Simulation summary

r2SCAN+rVV10 run on bare AlN(10-10), surface N atom (bonded to 3 Al, and to Ga of the adsorbate; 0.1 Å above the adsorbate-free surface's top heavy atom; one of 2 alike) beside reacted GaEt3 (split into C4H10Ga (on Al and N) and C2H5 (on Al)), coverage 1.08 per nm² (remark: other products may be lower) finished: distance from N to its nearest bonded Al neighbour = 1.83 angstrom, longest N–Al bond = 1.92 angstrom, nitrogen–gallium bond distance to the adsorbate = 2.06 angstrom